Simulation summary

Calculations on CaPd2Al3 (P6/mmm, no. 191) (crystal structure from r2SCAN) with r2SCAN yield a Fermi velocity averaged over the Fermi surface of 6.52 ×10⁵ m/s. Calculations on aluminum solute at the Σ9 (114)[1-10] coincidence-site-lattice symmetric tilt boundary in bcc molybdenum (most stable solute configuration, Γ = 1/0.84 atoms/nm²) with r2SCAN yield a d_min(Al-Mo) at the Al solute of 2.58 Å, a QTAIM charge of the Al solute of 1.10 e and an atomic volume of the Al solute (Voronoi) of 14.8 Å^3.